Calculated properties

Ti2InN MAX phase / r2SCAN, from the optical spectrum / Drude plasma frequency: 3.39 eV
CaSn2S4 (Cmmm, No. 65) / r2SCAN+rVV10, from the optical spectrum / Drude plasma frequency: 4.39 eV
LiMg2SbP (Cmcm, No. 63) / r2SCAN, from the optical spectrum / Drude plasma frequency: 4.00 eV
Mg23Sb3N3 (P4mm, No. 99), wavelength: 800, thickness: 10 / r2SCAN, from the optical spectrum / Drude plasma frequency: 4.01 eV